Formula  Case  Functional  Remark  ΔG of the product complex vs. separated reactants (25 °C) [kJ/mol]
acid attack by aqueous H3O⁺ on the silicon nitride model cluster SiF3-NH2 with hydrolysis of its Si–N bond  with 3 extra explicit water molecules and 1 M etchant, via an associative route  PBE0-D3(BJ)/SMD//B3LYP-D4  this method missed its lab check; probably too high, as the hydronium must stay beside the bond  -55.9
Si(OH)3-NHSi(OH)3 + H2O reaction in aqueous solution (Si–N cleavage, silicon nitride cluster model)  +3 explicit H2O, pure H2O, associative  r2SCAN-D4/SMD//B3LYP-D4  this method missed its lab check  -38.3